Calculated properties

Task: estimate the DFT-PBEsol result for the (100) surface of SrMgTiPt2 (I-4m2) (6.4 Å film).
Answer: work function 3.53 eV

Task: estimate the HISS result for Hg substituting for Al (site 1 of 3) in WAl5 (P6322) (1 in 30).
Answer: density of states within about 0.4 eV of the Fermi level 0.140 states/eV per atom

Q: What does vdW-DF3-opt2 give for neutral hydrogen at an interstitial site in Ca₂PdIn (P4/mmm) (periodic cell with 32 atoms)?
A: The density of states within about 0.4 eV of the Fermi level is 0.525 states/eV per atom.

Q: What does DFT-HSE06 give for a (11-20)-oriented Ti₂Mo₃ surface (R-3m) (11.0 Å slab) (remark: doubtful: it includes the strain energy of another functional's geometry)?
A: The surface energy is 2.58 J/m2.

Task: estimate the EAM (force field) result for Mg₄FePt₅Pd₄ (Cm) (middle impurity pair).
Answer: interaction energy of the pair (negative for attraction) -0.437 eV

Q: What does PET-OMat-S (machine-learned potential) give for Cu₄Ni (I4/m)?
A: The formation energy is 0.00 eV/atom.

Q: What does rVV10 give for Ta₈SbS₁₅ (P3m1)?
A: The density of states within about 0.4 eV of the Fermi level is 0.658 states/eV per atom.

Q: What does DFT-r2SCAN give for CsRbSb₂S₄ (C2)?
A: The volume is 35.3 Å³/atom.

Q: What does DFT-PBEsol give for a (110)-oriented YRhSb surface (F-43m) (4.6 Å slab)?
A: The density of states within about 0.2 eV of the Fermi level is 0.800 states/eV per atom.

Task: estimate the BEEF-vdW result for BaLaPd₂As₂ (P-3m1).
Answer: density of states within about 0.4 eV of the Fermi level 0.355 states/eV per atom

Task: estimate the r2SCAN+SOC result for a (001)-oriented TiNbAu surface (P4/nmm) (9.2 Å slab).
Answer: density of states within about 0.2 eV of the Fermi level 1.109 states/eV per atom

Task: estimate the DFT-PBEsol result for a neutral silver antisite on the calcium site in CaAgF₃ (R3c) (30-atom cell, chemical potentials of the pure elements).
Answer: formation energy 8.57 eV